Formula, System, Method, Remark, Thermochemical threshold at 0 K [eV]
the gas-phase dissociative ionization e⁻ + Sn(vinyl)3 → Sn(vinyl)2⁺ + C2H3 + 2 e⁻, -, PBE0-D3(BJ)//ωB97X-D3(BJ), not checked against measurements, 9.47
gas-phase ion-pair formation e⁻ + TiCp(NH2) → Ti(NH2)⁺ + Cp⁻ + e⁻, -, B2GP-PLYP-D3(BJ)//ωB97X-D3(BJ), not checked against measurements, 8.89
the gas-phase dissociative electron attachment e⁻ + Y(SH) → Y + SH⁻, -, r2SCAN-D4//ωB97X-D3(BJ), not checked against measurements; an atom's spin-orbit lowering may be too small, 1.41
the gas-phase dissociative electron attachment e⁻ + i-C3F7OCH3 → CF3CF(O)CF3⁻ + CH3, parent molecule: heptafluoroisopropyl methyl ether, ωB97M-V//ωB97X-D3(BJ), not checked against measurements, -0.55
the gas-phase dissociative ionization e⁻ + ZrMeF2 → ZrMeF + F⁺ + 2 e⁻, -, PBE0-D3(BJ)//ωB97X-D3(BJ), not checked against measurements; a ground state's spin is unsure, 24.22
gas-phase dissociative ionization e⁻ + SiMe(NHMe) → SiMe + NHMe⁺ (rearranged) + 2 e⁻, -, r2SCAN-D4//ωB97X-D3(BJ), not checked against measurements, 10.27
gas-phase dissociative electron attachment e⁻ + SiHMe → SiMe⁻ + H, -, ωB97M-V//ωB97X-D3(BJ), not checked against measurements, 2.56
dissociative electron attachment to gas-phase SiCl2I yielding I⁻ and SiCl2, -, CCSD(T)//ωB97X-D3(BJ), not checked against measurements, -1.64
the gas-phase dissociative ionization e⁻ + YCl → Y + Cl⁺ + 2 e⁻, -, PBE0-D3(BJ)//ωB97X-D3(BJ), not checked against measurements; an atom's spin-orbit lowering may be too small, 18.10
dissociative electron attachment to gas-phase Si(GeH3)F3 yielding F⁻ and Si(GeH3)F2, -, B2GP-PLYP-D3(BJ)//ωB97X-D3(BJ), not checked against measurements, 3.40
dissociative attachment of a free electron to an isolated IO molecule producing O and I⁻, -, PBE0-D3(BJ)//ωB97X-D3(BJ), not checked against measurements, -0.68
gas-phase dissociative electron attachment e⁻ + FeMe2 → FeMe + CH3⁻, -, r2SCAN-D4//ωB97X-D3(BJ), not checked against measurements, 2.40